We ran SCAN on a N-on-C substitution in Y2CH2 [P-3m1] (substitution level 1/6) and found that its mean density of states in a window of roughly ±0.4 eV centred on EF is 0.142 states/eV per atom.
We ran MS2 on neutral W on the Ti site (site 2 of 2) in N2TiW [Cm] (calculated in a cell of 24 atoms) and found that its mean density of states in a window of roughly ±0.4 eV centred on EF is 0.198 states/eV per atom.
When a N-on-S substitution (site 4 of 4) in Mo3S8Ta [P-6m2] (x_N = 12.5%) is calculated with r²SCAN+D3(BJ), the mean density of states in a window of roughly ±0.4 eV centred on EF is 0.063 states/eV per atom.
When SnGe [P63mc] is calculated with LAK, the mean density of states in a window of roughly ±0.4 eV centred on EF is 0.027 states/eV per atom.
We ran LDA on C3GeTa4 [P-43m] and found that its mean density of states in a window of roughly ±0.4 eV centred on EF is 0.418 states/eV per atom.
We ran r2SCAN on Pb substituting for Al (next to 4 Al, 5 Ta and 3 Ti) in TiTaAl2 [C2/m] (1 in 18) and found that its mean density of states in a window of roughly ±0.4 eV centred on EF is 0.538 states/eV per atom.
When CrMoN4W2 [P3m1] is calculated with PBE (remark: doubtful), the mean density of states in a window of roughly ±0.4 eV centred on EF is 0.505 states/eV per atom.
We ran r2SCAN on a Sb-on-Si substitution in LaRu2Si2 [I4/mmm] (substitution level 1/10) and found that its mean density of states in a window of roughly ±0.4 eV centred on EF is 0.438 states/eV per atom.